Simulation summary

Q: What does r²SCAN+rVV10 give for BiGdTe3 (R3m, no. 160)?
A: The effective mass of electrons in the (001) plane is 0.83 m₀ and the electron effective mass along [001] is 1.1 m₀.

Task: estimate the r²SCAN result for In6CoBa (P4/mmm, no. 123).
Answer: number of 5p electrons per indium atom in filled states 2.2 and occupied In 5p band centre relative to EF -3.08 eV

Task: estimate the HSE result for Cu6MgOF11 (P1).
Answer: theoretical Eg (one spin channel) 5.08 eV

Task: estimate the r²SCAN result for Sc8CSe3S3 (R-3m).
Answer: bulk modulus B 87 GPa

Q: What does r²SCAN give for La5Pb3C (P63/mcm)?
A: The mean atomic volume is 31.2 Å^3/atom.

Task: estimate the r²SCAN+rVV10 shifted to the HSE06 gap result for NbLiCl6 (R-3, no. 148).
Answer: direct absorption onset at α = 1 μm⁻¹ 3.25 eV, theoretical energy difference ΔE (absorption onset minus band gap) 0.12 eV, direct absorption onset at α = 10 μm⁻¹ 3.34 eV, 589 nm absorption coefficient due to k-conserving transitions 0.00 per μm and theoretical maximum power conversion efficiency of a 0.5 μm thick solar cell from direct absorption 2.4 %

Q: What does r²SCAN give for Ag2Mg7Ca3 (R-3m, no. 166)?
A: The zz component of the Ag electric-field-gradient tensor in its principal axis system is -3.58 ×10²¹ V/m² and the EFG asymmetry parameter η at the Ag site is 0.00.

Q: What does r²SCAN+U give for Fe2BiSr3O9 (P-3m1, no. 164)?
A: The normalized volume derivative of the magnetic moment, (V/M)(dM/dV) is 0.13 and the bulk modulus −V(∂P/∂V) is 151 GPa.

Task: estimate the r²SCAN result for Sn4PdIr2 (R-3m, no. 166).
Answer: Ir–Sn nearest-neighbor distance 2.64 Å and Ir–Pd nearest-neighbor distance 2.77 Å

Q: What does r²SCAN give for Rh3Sb (P63/mmc, no. 194)?
A: The formation energy per atom is -0.22 eV per atom.

Q: What does r²SCAN give for Ni4HfAs2 (P42/mnm, no. 136)?
A: The plasma energy ħω_p is 3.39 eV, the r.m.s. Fermi speed is 2.55 ×10⁵ m/s, the ρ0λ product is 12.3 ×10⁻¹⁶ Ω m², the plasma frequency along the direction where it is lowest is 3.09 eV, the ħω_p (max) is 3.93 eV and the ρλ along the most favorable axis is 9.34 ×10⁻¹⁶ Ω m².

Task: estimate the r²SCAN result for Ga2Mg4La (Cmmm, no. 65).
Answer: shear modulus μ 34.9 GPa, Young modulus 85.6 GPa, negative ratio of transverse to axial strain 0.22, density 3.90 g/cm³, bulk modulus −V(∂P/∂V) 51.8 GPa and universal elastic anisotropy (AU) 0.50